First-principles data

We ran DFT-PBE on MgZnO$_{2}$(11$\bar{2}$0) (R$\bar{3}$m) (7.4 Å thick) and found that its conduction band minimum below the vacuum level is 3.49 eV.
We ran DFT (r2SCAN) on calcium hydride fluoride(110) (F$\bar{4}$3m) (11.5 Å thick) and found that its conduction band minimum below the vacuum level is 0.53 eV.
When α-sodium disulfide(10$\bar{1}$0) (17.7 Å thick) is calculated with hybrid DFT (HSE06), the conduction band minimum below the vacuum level is 2.92 eV.
When Si$_{4}$CGe$_{3}$(010) (Cm) (3.7 Å thick) is calculated with r²SCAN+D3(BJ)-ATM, the conduction band minimum below the vacuum level is 4.35 eV.